* zircon (O4SiZr), V_Zr defect, N↑ − N↓ equivalent to 1 μB at q = -3 and 0 μB at q = -4: DD-r²SCAN (remark: one charge is never the lowest (negative U); such values missed their lab check) PL FWHM (0 K, electron capture, initial charge -3) 0.70 eV
* HfO2 [Pca21], W_Hf defect, N↑ − N↓ equivalent to 1 μB at q = +1 and 2 μB at q = 0: HSE06 (remark: such values missed their lab check) PL FWHM (0 K, electron capture, initial charge +1) 0.54 eV, 0 K emission peak width (FWHM) for capture of a VBM hole by the 0 charge state 0.53 eV
* GaN, Fe_Ga-N_i associate, N↑ − N↓ equivalent to 4 μB at q = 0 and 3 μB at q = -1: DD-r²SCAN (remark: such values missed their lab check) 0 K emission peak width (FWHM) for capture of a VBM hole by the -1 charge state 0.37 eV
* HfO4Zr [Pc], C_O defect, at an O site coordinated by 1 Hf and 2 Zr (mean distance 2.11 Å), magnetic moment 1 μB in charge state +1 and 0 μB in charge state 0, metastable configuration in charge state +1: r2SCAN (remark: one charge is never the lowest (negative U); such values missed their lab check) PL FWHM (0 K, electron capture, initial charge +1) 0.49 eV
* diamond cubic Si [Fd-3m], O on Si's site, net spin 0 μB at charge 0 and 1 μB at charge -1: HSE06 (remark: it has rearranged away from the named sites; such values missed their lab check) 0 K emission peak width (FWHM) for capture of a VBM hole by the -1 charge state 0.10 eV
* low quartz (O2Si), Tc_Si defect, N↑ − N↓ equivalent to 3 μB at q = 0 and 4 μB at q = -1: HSE06 (remark: such values missed their lab check) PL FWHM (0 K, electron capture, initial charge 0) 0.57 eV, 0 K emission peak width (FWHM) for capture of a VBM hole by the -1 charge state 0.62 eV
* wurtzite ZnO [P63mc], Ag on Zn's site next to a vacancy of Zn, net spin 1 μB at charge 0 and 0 μB at charge -1: DD-r²SCAN (remark: a lower electronic state was found; such values missed their lab check) PL FWHM (0 K, electron capture, initial charge 0) 0.46 eV
* beta-N4Si3 [P63/m], Ta_i defect, N↑ − N↓ equivalent to 1 μB at q = 0 and 0 μB at q = -1, higher-lying local minimum at q = -1: HISS (remark: one charge is never the lowest (negative U); such values missed their lab check) 0 K emission peak width (FWHM) for capture of a VBM hole by the -1 charge state 0.52 eV